We ran r2SCAN on CoIr (#164) and found that its maximum on-site magnetic moment is 2.06 μ_B, its spontaneous magnetization is 0.00 T, its spin polarization ratio at the Fermi energy (absolute value) is 0.00 % and its E(lowest non-FM order) − E(FM) is -16 meV per magnetic atom.
When Y2MgCo2 (#71) is calculated with r2SCAN, the maximum on-site magnetic moment is 1.29 μ_B, the spontaneous magnetization is 0.00 T, the spin polarization ratio at the Fermi energy (absolute value) is 0.00 % and the E(lowest non-FM order) − E(FM) is -61 meV per magnetic atom.
We ran r2SCAN on Y3Ga3V2O12 (#230) (remark: the magnetic order is undecided) and found that its maximum on-site magnetic moment is 1.54 μ_B, its spontaneous magnetization is 0.20 T and its E(lowest non-FM order) − E(FM) is 0.0 meV per magnetic atom.
When Zr2MnSb3 (P-4m2) is calculated with r2SCAN (remark: the magnetic order is undecided), the maximum on-site magnetic moment is 4.09 μ_B, the spontaneous magnetization is 0.32 T, the spin polarization ratio at the Fermi energy (absolute value) is 28 % and the E(lowest non-FM order) − E(FM) is 2 meV per magnetic atom.
We ran r2SCAN+U on ZnMnTeO6 (#150) and found that its maximum on-site magnetic moment is 2.60 μ_B, its spontaneous magnetization is 0.00 T and its E(lowest non-FM order) − E(FM) is -1 meV per magnetic atom.
We ran r2SCAN on Ag2Ru2O7 (#227) and found that its maximum on-site magnetic moment is 1.16 μ_B, its spontaneous magnetization is 0.15 T, its spin polarization ratio at the Fermi energy (absolute value) is 12 % and its E(lowest non-FM order) − E(FM) is -23 meV per magnetic atom.
We ran r2SCAN on W2Co3Ru3 (#6) and found that its maximum on-site magnetic moment is 1.34 μ_B, its spontaneous magnetization is 0.00 T and its spin polarization ratio at the Fermi energy (absolute value) is 0.00 %.
When V7O8 (#121) is calculated with r2SCAN, the maximum on-site magnetic moment is 1.93 μ_B, the spontaneous magnetization is 0.00 T, the spin polarization ratio at the Fermi energy (absolute value) is 0.00 % and the E(lowest non-FM order) − E(FM) is -323 meV per magnetic atom.